Calculated properties

When K4Ca4AsP3 in I4mm is calculated with PET-OMat-S (machine-learned potential), the average volume per atom is 32 Å³/atom.

We ran DFT-r2SCAN on Co2AlSi in Fm-3m (nonmagnetic calculation) and found that its average volume per atom is 11 Å³/atom.

When Y2Cr2B3 in C2/m is calculated with PET-OMat-S (machine-learned potential), the average volume per atom is 15 Å³/atom.

When Cs2SrCdSb2 in P-4m2 is calculated with DFT-PBEsol, the average volume per atom is 40 Å³/atom.